Q: What does r²SCAN+SOC give for holes in BaZrO3 (space group Imma)?
A: The Seebeck coefficient at 600 K and a carrier concentration of 1e+18 cm⁻³ is 818 uV/K, the Seebeck coefficient at 600 K and a carrier concentration of 1e+19 cm⁻³ is 620 uV/K, the Seebeck coefficient at 600 K and a carrier concentration of 1e+20 cm⁻³ is 422 uV/K and the Seebeck coefficient at 600 K and a carrier concentration of 1e+21 cm⁻³ is 226 uV/K.

Q: What does HSE06+SOC give for electrons in BaGe6N8 (space group Imm2)?
A: The Seebeck coefficient at 600 K and a carrier concentration of 1e+18 cm⁻³ is -630 uV/K, the Seebeck coefficient at 600 K and a carrier concentration of 1e+19 cm⁻³ is -433 uV/K, the Seebeck coefficient at 600 K and a carrier concentration of 1e+20 cm⁻³ is -243 uV/K and the Seebeck coefficient at 600 K and a carrier concentration of 1e+21 cm⁻³ is -95 uV/K.

Task: estimate the HSE06+SOC result for electrons in HgCdSeS (space group R3m).
Answer: Seebeck coefficient at 600 K and a carrier concentration of 1e+18 cm⁻³ -262 uV/K and Seebeck coefficient at 600 K and a carrier concentration of 1e+19 cm⁻³ -106 uV/K

Task: estimate the HSE06+SOC result for electrons in Tl3V5O14 (space group P31m).
Answer: Seebeck coefficient at 600 K and a carrier concentration of 1e+18 cm⁻³ -750 uV/K, Seebeck coefficient at 600 K and a carrier concentration of 1e+19 cm⁻³ -552 uV/K, Seebeck coefficient at 600 K and a carrier concentration of 1e+20 cm⁻³ -354 uV/K and Seebeck coefficient at 600 K and a carrier concentration of 1e+21 cm⁻³ -157 uV/K

Task: estimate the HSE06+SOC result for free carriers (electrons) in orthorhombic Al₂N₂O₃SiSr (space group P2₁2₁2₁, orthorhombic).
Answer: Seebeck coefficient at 600 K and a carrier concentration of 1e+18 cm⁻³ -463 uV/K, Seebeck coefficient at 600 K and a carrier concentration of 1e+19 cm⁻³ -268 uV/K and Seebeck coefficient at 600 K and a carrier concentration of 1e+20 cm⁻³ -103 uV/K

Task: estimate the HSE06+SOC result for hole transport in cubic In₈O₈Pt (space group Fm3̄m, cubic).
Answer: Seebeck coefficient at 600 K and a carrier concentration of 1e+18 cm⁻³ 798 uV/K, Seebeck coefficient at 600 K and a carrier concentration of 1e+19 cm⁻³ 600 uV/K, Seebeck coefficient at 600 K and a carrier concentration of 1e+20 cm⁻³ 401 uV/K and Seebeck coefficient at 600 K and a carrier concentration of 1e+21 cm⁻³ 198 uV/K

Task: estimate the r²SCAN+SOC result for hole transport in tetragonal Ba₄F₁₀Sr (space group I4/m, tetragonal) (remark: The holes are so heavy that they may hop rather than move in bands, which the calculation assumes).
Answer: Seebeck coefficient at 600 K and a carrier concentration of 1e+18 cm⁻³ 889 uV/K, Seebeck coefficient at 600 K and a carrier concentration of 1e+19 cm⁻³ 691 uV/K, Seebeck coefficient at 600 K and a carrier concentration of 1e+20 cm⁻³ 492 uV/K and Seebeck coefficient at 600 K and a carrier concentration of 1e+21 cm⁻³ 294 uV/K

Task: estimate the r²SCAN+SOC result for electrons in CsCeCuS3 (space group Cmcm) (remark: The undoped crystal's own electrons and holes change the coefficient by 10 μV/K or more up to 10¹⁹ per cm³ at 600 K and up to 10²⁰ at 900 K, and the second set's often at heavier doping and lower temperature too. Those values, of which some even have their sign reversed, hang on the gap, and on giving electrons and holes the same relaxation time. r2SCAN usually makes a gap too narrow. HSE06 gives these bands a gap of 1.69 eV; The electrons are so heavy that they may hop rather than move in bands, which the calculation assumes).
Answer: Seebeck coefficient at 600 K and a carrier concentration of 1e+18 cm⁻³ 543 uV/K, Seebeck coefficient at 600 K and a carrier concentration of 1e+19 cm⁻³ -436 uV/K, Seebeck coefficient at 600 K and a carrier concentration of 1e+20 cm⁻³ -471 uV/K and Seebeck coefficient at 600 K and a carrier concentration of 1e+21 cm⁻³ -277 uV/K

Q: What does r²SCAN+SOC give for free carriers (electrons) in tetragonal As₄CdSn₂Zn (space group I4̄, tetragonal) (remark: The undoped crystal's own electrons and holes change the coefficient by 10 μV/K or more up to 10¹⁸ per cm³ at 600 K and up to 10¹⁸ at 900 K, and the second set's often at heavier doping and lower temperature too. Those values hang on the gap, and on giving electrons and holes the same relaxation time. r2SCAN usually makes a gap too narrow. HSE06 gives these bands a gap of 0.45 eV)?
A: The Seebeck coefficient at 600 K and a carrier concentration of 1e+18 cm⁻³ is -99 uV/K and the Seebeck coefficient at 600 K and a carrier concentration of 1e+19 cm⁻³ is -70 uV/K.

Q: What does HSE06+SOC give for hole transport in cubic Cd₃Se₄Zn (space group P4̄3m, cubic)?
A: The Seebeck coefficient at 600 K and a carrier concentration of 1e+18 cm⁻³ is 612 uV/K, the Seebeck coefficient at 600 K and a carrier concentration of 1e+19 cm⁻³ is 415 uV/K, the Seebeck coefficient at 600 K and a carrier concentration of 1e+20 cm⁻³ is 226 uV/K and the Seebeck coefficient at 600 K and a carrier concentration of 1e+21 cm⁻³ is 91 uV/K.

Q: What does HSE06+SOC give for electrons in Li2SiF6 (space group P321)?
A: The Seebeck coefficient at 600 K and a carrier concentration of 1e+18 cm⁻³ is -530 uV/K, the Seebeck coefficient at 600 K and a carrier concentration of 1e+19 cm⁻³ is -334 uV/K and the Seebeck coefficient at 600 K and a carrier concentration of 1e+20 cm⁻³ is -153 uV/K.

Q: What does r²SCAN+SOC give for hole transport in monoclinic Al₂InN₃ (space group Cc, monoclinic)?
A: The Seebeck coefficient at 600 K and a carrier concentration of 1e+18 cm⁻³ is 755 uV/K, the Seebeck coefficient at 600 K and a carrier concentration of 1e+19 cm⁻³ is 557 uV/K, the Seebeck coefficient at 600 K and a carrier concentration of 1e+20 cm⁻³ is 360 uV/K and the Seebeck coefficient at 600 K and a carrier concentration of 1e+21 cm⁻³ is 174 uV/K.

Task: estimate the r²SCAN+SOC result for free carriers (electrons) in monoclinic BiSbTe₃ (space group P2/m, monoclinic) (remark: The undoped crystal's own electrons and holes change the coefficient by 10 μV/K or more up to 10¹⁹ per cm³ at 300 K, up to 10¹⁹ at 600 K and up to 10²⁰ at 900 K, and the second set's often at heavier doping and lower temperature too. Those values, of which some even have their sign reversed, hang on the gap, and on giving electrons and holes the same relaxation time. r2SCAN usually makes a gap too narrow. HSE06 gives these bands a gap of 0.12 eV).
Answer: Seebeck coefficient at 600 K and a carrier concentration of 1e+18 cm⁻³ 38 uV/K, Seebeck coefficient at 600 K and a carrier concentration of 1e+19 cm⁻³ -26 uV/K and Seebeck coefficient at 600 K and a carrier concentration of 1e+20 cm⁻³ -95 uV/K

Task: estimate the HSE06+SOC result for hole transport in antiperovskite BiCa₃N.
Answer: Seebeck coefficient at 600 K and a carrier concentration of 1e+18 cm⁻³ 406 uV/K, Seebeck coefficient at 600 K and a carrier concentration of 1e+19 cm⁻³ 219 uV/K and Seebeck coefficient at 600 K and a carrier concentration of 1e+20 cm⁻³ 81 uV/K

Q: What does r²SCAN+SOC give for free carriers (electrons) in orthorhombic LaPS (space group Pnma, orthorhombic) (remark: The undoped crystal's own electrons and holes change the coefficient by 10 μV/K or more up to 10¹⁸ per cm³ at 600 K and up to 10¹⁹ at 900 K, and the second set's often at heavier doping and lower temperature too. Those values hang on the gap, and on giving electrons and holes the same relaxation time. r2SCAN usually makes a gap too narrow. HSE06 gives these bands a gap of 0.73 eV)?
A: The Seebeck coefficient at 600 K and a carrier concentration of 1e+18 cm⁻³ is -378 uV/K, the Seebeck coefficient at 600 K and a carrier concentration of 1e+19 cm⁻³ is -262 uV/K and the Seebeck coefficient at 600 K and a carrier concentration of 1e+20 cm⁻³ is -109 uV/K.

Q: What does r²SCAN+SOC give for free carriers (electrons) in orthorhombic Ga₂GeNa₂S₆ (space group Fdd2, orthorhombic)?
A: The Seebeck coefficient at 600 K and a carrier concentration of 1e+18 cm⁻³ is -656 uV/K, the Seebeck coefficient at 600 K and a carrier concentration of 1e+19 cm⁻³ is -458 uV/K, the Seebeck coefficient at 600 K and a carrier concentration of 1e+20 cm⁻³ is -263 uV/K and the Seebeck coefficient at 600 K and a carrier concentration of 1e+21 cm⁻³ is -80 uV/K.

Q: What does HSE06+SOC give for free carriers (electrons) in rhombohedral BiMg₂O₆Sc (space group R3, rhombohedral)?
A: The Seebeck coefficient at 600 K and a carrier concentration of 1e+18 cm⁻³ is -518 uV/K, the Seebeck coefficient at 600 K and a carrier concentration of 1e+19 cm⁻³ is -322 uV/K, the Seebeck coefficient at 600 K and a carrier concentration of 1e+20 cm⁻³ is -146 uV/K and the Seebeck coefficient at 600 K and a carrier concentration of 1e+21 cm⁻³ is -57 uV/K.

Q: What does HSE06+SOC give for free carriers (electrons) in tetragonal IN₃Rb₂ (space group P4/mbm, tetragonal)?
A: The Seebeck coefficient at 600 K and a carrier concentration of 1e+18 cm⁻³ is -578 uV/K, the Seebeck coefficient at 600 K and a carrier concentration of 1e+19 cm⁻³ is -380 uV/K, the Seebeck coefficient at 600 K and a carrier concentration of 1e+20 cm⁻³ is -190 uV/K and the Seebeck coefficient at 600 K and a carrier concentration of 1e+21 cm⁻³ is -54 uV/K.

Q: What does r²SCAN+SOC give for free carriers (electrons) in tetragonal GaInTe₄Zn (space group I4̄, tetragonal)?
A: The Seebeck coefficient at 600 K and a carrier concentration of 1e+18 cm⁻³ is -560 uV/K, the Seebeck coefficient at 600 K and a carrier concentration of 1e+19 cm⁻³ is -364 uV/K, the Seebeck coefficient at 600 K and a carrier concentration of 1e+20 cm⁻³ is -186 uV/K and the Seebeck coefficient at 600 K and a carrier concentration of 1e+21 cm⁻³ is -76 uV/K.

Task: estimate the HSE06+SOC result for hole transport in tetragonal AsO₅Ta (space group P4/n, tetragonal).
Answer: Seebeck coefficient at 600 K and a carrier concentration of 1e+18 cm⁻³ 852 uV/K, Seebeck coefficient at 600 K and a carrier concentration of 1e+19 cm⁻³ 654 uV/K, Seebeck coefficient at 600 K and a carrier concentration of 1e+20 cm⁻³ 456 uV/K and Seebeck coefficient at 600 K and a carrier concentration of 1e+21 cm⁻³ 259 uV/K

Task: estimate the HSE06+SOC result for free carriers (electrons) in tetragonal BeMgO₄Zn₂ (space group I4̄2m, tetragonal).
Answer: Seebeck coefficient at 600 K and a carrier concentration of 1e+18 cm⁻³ -445 uV/K, Seebeck coefficient at 600 K and a carrier concentration of 1e+19 cm⁻³ -251 uV/K and Seebeck coefficient at 600 K and a carrier concentration of 1e+20 cm⁻³ -92 uV/K

Q: What does HSE06+SOC give for holes in Ru2VGa (space group Fm-3m)?
A: The Seebeck coefficient at 600 K and a carrier concentration of 1e+18 cm⁻³ is -5 uV/K, the Seebeck coefficient at 600 K and a carrier concentration of 1e+19 cm⁻³ is 12 uV/K, the Seebeck coefficient at 600 K and a carrier concentration of 1e+20 cm⁻³ is 112 uV/K and the Seebeck coefficient at 600 K and a carrier concentration of 1e+21 cm⁻³ is 49 uV/K.

Task: estimate the r²SCAN+SOC result for holes in InGeO3 (space group C2/c).
Answer: Seebeck coefficient at 600 K and a carrier concentration of 1e+18 cm⁻³ 741 uV/K, Seebeck coefficient at 600 K and a carrier concentration of 1e+19 cm⁻³ 542 uV/K, Seebeck coefficient at 600 K and a carrier concentration of 1e+20 cm⁻³ 346 uV/K and Seebeck coefficient at 600 K and a carrier concentration of 1e+21 cm⁻³ 159 uV/K

Task: estimate the r²SCAN+SOC result for hole transport in rhombohedral B₂Ga₂O₇Sr (space group R32, rhombohedral) (remark: The holes are so heavy that they may hop rather than move in bands, which the calculation assumes).
Answer: Seebeck coefficient at 600 K and a carrier concentration of 1e+18 cm⁻³ 847 uV/K, Seebeck coefficient at 600 K and a carrier concentration of 1e+19 cm⁻³ 649 uV/K, Seebeck coefficient at 600 K and a carrier concentration of 1e+20 cm⁻³ 450 uV/K and Seebeck coefficient at 600 K and a carrier concentration of 1e+21 cm⁻³ 249 uV/K

Q: What does HSE06+SOC give for free carriers (electrons) in monoclinic Ca₅GeSe₆ (space group C2/m, monoclinic)?
A: The Seebeck coefficient at 600 K and a carrier concentration of 1e+18 cm⁻³ is -582 uV/K, the Seebeck coefficient at 600 K and a carrier concentration of 1e+19 cm⁻³ is -385 uV/K, the Seebeck coefficient at 600 K and a carrier concentration of 1e+20 cm⁻³ is -196 uV/K and the Seebeck coefficient at 600 K and a carrier concentration of 1e+21 cm⁻³ is -53 uV/K.

Q: What does HSE06+SOC give for free carriers (electrons) in hexagonal molybdenum ditelluride (space group P6̄m2, hexagonal)?
A: The Seebeck coefficient at 600 K and a carrier concentration of 1e+18 cm⁻³ is -702 uV/K, the Seebeck coefficient at 600 K and a carrier concentration of 1e+19 cm⁻³ is -504 uV/K, the Seebeck coefficient at 600 K and a carrier concentration of 1e+20 cm⁻³ is -308 uV/K and the Seebeck coefficient at 600 K and a carrier concentration of 1e+21 cm⁻³ is -132 uV/K.

Q: What does r²SCAN+SOC give for free carriers (electrons) in monoclinic C₂La₂N₄O (space group C2/c, monoclinic)?
A: The Seebeck coefficient at 600 K and a carrier concentration of 1e+18 cm⁻³ is -716 uV/K, the Seebeck coefficient at 600 K and a carrier concentration of 1e+19 cm⁻³ is -517 uV/K, the Seebeck coefficient at 600 K and a carrier concentration of 1e+20 cm⁻³ is -321 uV/K and the Seebeck coefficient at 600 K and a carrier concentration of 1e+21 cm⁻³ is -139 uV/K.

Task: estimate the r²SCAN+SOC result for free carriers (electrons) in orthorhombic GeN₅NbY₂ (space group Cmc2₁, orthorhombic) (remark: The undoped crystal's own electrons and holes change the coefficient by 10 μV/K or more up to 10¹⁸ per cm³ at 600 K and up to 10¹⁹ at 900 K, and the second set's often at heavier doping and lower temperature too. Those values hang on the gap, and on giving electrons and holes the same relaxation time. r2SCAN usually makes a gap too narrow. HSE06 gives these bands a gap of 1.09 eV).
Answer: Seebeck coefficient at 600 K and a carrier concentration of 1e+18 cm⁻³ -504 uV/K, Seebeck coefficient at 600 K and a carrier concentration of 1e+19 cm⁻³ -329 uV/K, Seebeck coefficient at 600 K and a carrier concentration of 1e+20 cm⁻³ -153 uV/K and Seebeck coefficient at 600 K and a carrier concentration of 1e+21 cm⁻³ -39 uV/K

Q: What does r²SCAN+SOC give for electrons in SrLaTa2O3N3 (space group P1)?
A: The Seebeck coefficient at 600 K and a carrier concentration of 1e+18 cm⁻³ is -592 uV/K, the Seebeck coefficient at 600 K and a carrier concentration of 1e+19 cm⁻³ is -395 uV/K, the Seebeck coefficient at 600 K and a carrier concentration of 1e+20 cm⁻³ is -208 uV/K and the Seebeck coefficient at 600 K and a carrier concentration of 1e+21 cm⁻³ is -69 uV/K.

Task: estimate the r²SCAN+SOC result for free carriers (electrons) in monoclinic Ag₂As₃ (space group C2/m, monoclinic) (remark: The undoped crystal's own electrons and holes change the coefficient by 10 μV/K or more up to 10¹⁹ per cm³ at 600 K and up to 10¹⁹ at 900 K, and the second set's often at heavier doping and lower temperature too. Those values hang on the gap, and on giving electrons and holes the same relaxation time. r2SCAN usually makes a gap too narrow. HSE06 gives these bands a gap of 0.75 eV).
Answer: Seebeck coefficient at 600 K and a carrier concentration of 1e+18 cm⁻³ -266 uV/K, Seebeck coefficient at 600 K and a carrier concentration of 1e+19 cm⁻³ -337 uV/K, Seebeck coefficient at 600 K and a carrier concentration of 1e+20 cm⁻³ -171 uV/K and Seebeck coefficient at 600 K and a carrier concentration of 1e+21 cm⁻³ -48 uV/K

Q: What does HSE06+SOC give for electrons in fergusonite LaNbO4 (space group C2/c)?
A: The Seebeck coefficient at 600 K and a carrier concentration of 1e+18 cm⁻³ is -718 uV/K, the Seebeck coefficient at 600 K and a carrier concentration of 1e+19 cm⁻³ is -520 uV/K, the Seebeck coefficient at 600 K and a carrier concentration of 1e+20 cm⁻³ is -327 uV/K and the Seebeck coefficient at 600 K and a carrier concentration of 1e+21 cm⁻³ is -157 uV/K.

Q: What does HSE06+SOC give for electrons in BaInAlF6 (space group P3m1)?
A: The Seebeck coefficient at 600 K and a carrier concentration of 1e+18 cm⁻³ is -700 uV/K, the Seebeck coefficient at 600 K and a carrier concentration of 1e+19 cm⁻³ is -502 uV/K, the Seebeck coefficient at 600 K and a carrier concentration of 1e+20 cm⁻³ is -308 uV/K and the Seebeck coefficient at 600 K and a carrier concentration of 1e+21 cm⁻³ is -136 uV/K.